Computed values

We ran r2SCAN on an In atom (bonded to 6 O; to 5 O without the defect; 3.55 Å from the defect) at an O vacancy (charge +2; the missing O was bonded to 2 In and 1 Zn; nearest metals In at 2.2 Å, Ga at 2.4 Å, Zn at 2.7 Å, Ga at 3.0 Å and In at 3.0 Å) in amorphous InGaZnO4 (remark: such values missed their lab check, which had only other elements; a learned potential made the glass) and found that its C_Q(¹¹⁵In) is -156 MHz and its asymmetry ηQ of the quadrupole coupling tensor is 0.67.